GGA-PBEsol run on diffusion of the interstitial C along the Σ9 (221)[1-10] symmetric tilt grain boundary in CsCl-type RuAl (remark: not checked against measurements) finished: defect formation energy at the boundary minus that of the same defect in bulk RuAl = -0.97 eV